MoCs3O8 in I-42m, no. 121 / PET-OMat-S (machine-learned potential) / average volume per atom: 20.0 Å³/atom
V2NbMoC3 in R3m, no. 160 / MACE-MPA-0 (machine-learned potential) / average volume per atom: 10.9 Å³/atom
Pt2VSnSe8 in P2/m, no. 10 / HSE06 hybrid DFT (remark: doubtful: it includes the strain energy of another functional's geometry) / ΔEf: -0.53 eV/atom
W2HfSe4Te2 in P3m1, no. 156 / HSE06 hybrid DFT / calculated band gap: 0.00 eV